{"compound": "Ta2Nb2Mn", "space_group": "I4/mmm", "system": "Sc substituting for Ta, 1 in 10", "method": "r²SCAN", "lattice constant a [Å]": 3.174, "lattice constant c [Å]": 16.41, "mean distance from the doped site to its 14 nearest neighbours [Å]": 2.985, "change in volume per atom [%]": 0.638}
{"compound": "ScRhCuAl", "space_group": "#216", "system": "(110) face, d_slab = 10.9 Å", "method": "DFT-LDA", "remark": "doubtful: it includes the strain energy of another functional's geometry", "surface energy [J/m²]": 1.6}
{"compound": "GdCuGa₃", "space_group": "#107", "system": "(100) face, d_slab = 8.2 Å", "method": "r²SCAN", "work function [eV]": 4.2}
{"compound": "U₄PdPt₃Au₁₆", "space_group": "#215", "method": "SevenNet-0 (machine-learned potential)", "volume [Å³ per atom]": 20}